rutile titanium(IV) oxide (P4₂/mnm, No. 136) by DD-RSH-CAM => calculated excess of the smallest direct bandgap over the fundamental bandgap at the DD-RSH-CAM level 0.00 eV